crystal & space group & case & method & remark & result \\
\hline
wurtzite GaN & - & H interstitial defect paired with Sc on the Ga site (H$_{i}$–Sc$_{Ga}$), net spin 1 μB at charge 0 and 0 μB at charge -1 & r2SCAN & one charge is never the lowest (negative U); the pair isn't bound at some charges; such values missed their lab check & relaxation energy (charge 0, from the geometry of charge -1) 0.65 eV; Huang Rhys factor (charge 0, from the geometry of charge -1) 16; effective phonon energy (charge 0, along the 0/-1 configuration coordinate) 36 meV; relaxation energy (charge -1, from the geometry of charge 0) 0.93 eV; Huang Rhys factor (charge -1, from the geometry of charge 0) 19; effective phonon energy (charge -1, along the 0/-1 configuration coordinate) 44 meV \\
monoclinic HfO$_2$ & P2$_1$/c & Ir interstitial defect (Ir$_{i}$), net spin 1 μB at charge 0 and 0 μB at charge -1, in a metastable form at charge -1 & HSE06 & one charge is never the lowest (negative U); such values missed their lab check & relaxation energy (charge 0, from the geometry of charge -1) 1.28 eV; Huang Rhys factor (charge 0, from the geometry of charge -1) 44; effective phonon energy (charge 0, along the 0/-1 configuration coordinate) 25 meV; relaxation energy (charge -1, from the geometry of charge 0) 1.36 eV; Huang Rhys factor (charge -1, from the geometry of charge 0) 43; effective phonon energy (charge -1, along the 0/-1 configuration coordinate) 27 meV \\
α-quartz SiO$_2$ & P3$_2$21 & C interstitial defect (C$_{i}$), net spin 1 μB at charge +1 and 0 μB at charge 0 & DD-r2SCAN & one charge is never the lowest (negative U); the same atoms are lower as another defect; such values missed their lab check & relaxation energy (charge +1, from the geometry of charge 0) 1.27 eV; Huang Rhys factor (charge +1, from the geometry of charge 0) 20; effective phonon energy (charge +1, along the +1/0 configuration coordinate) 53 meV; relaxation energy (charge 0, from the geometry of charge +1) 1.40 eV; Huang Rhys factor (charge 0, from the geometry of charge +1) 20; effective phonon energy (charge 0, along the +1/0 configuration coordinate) 61 meV \\
α-Al$_2$O$_3$ & - & Os on the Al site (Os$_{Al}$), net spin 1 μB at charge -2 and 0 μB at charge -3 & r2SCAN & one charge is never the lowest (negative U); such values missed their lab check & relaxation energy (charge -2, from the geometry of charge -3) 2.58 eV \\